DFT results

PBE+D3(BJ) run on TiZrS4 (P3m1), +1.5% uniaxial strain along [11-20] (remark: without LO-TO splitting) finished: highest optical phonon frequency at Γ = 360 cm⁻¹
PBEsol run on RuSi2 (Fm-3m, cubic) (remark: without LO-TO splitting) finished: highest optical phonon frequency at Γ = 265 cm⁻¹